Simulation summary

monoclinic ordered Hf0.125Ti0.875N (#10) | DFT-PBEsol | mean bond length between the Hf site and its 6 nearest neighbours 2.171 Å
monoclinic Hf6CN5 (#12) | DFT-PBEsol | mean bond length between the Hf site and its 6 nearest neighbours 2.256 Å
TaHfC2 (C2/m) | DFT-PBE | mean bond length between the Hf site and its 6 nearest neighbours 2.302 Å
monoclinic Hf3SiO8 (#12) | DFT-PBEsol | mean bond length between the Hf site and its 6 nearest neighbours 2.070 Å
HfGeO4 (Pnc2) | DFT-PBE (remark: doubtful) | mean bond length between the Hf site and its 6 nearest neighbours 2.096 Å
monoclinic Ti2HfPb3O9 (#6) | DFT-PBEsol (remark: doubtful) | mean bond length between the Hf site and its 6 nearest neighbours 2.080 Å
monoclinic PtHfSe4 (#12) | PBE+D3(BJ) | mean bond length between the Hf site and its 6 nearest neighbours 2.659 Å
monoclinic HfCdO3 (#12) | DFT-r2SCAN | mean bond length between the Hf site and its 6 nearest neighbours 2.104 Å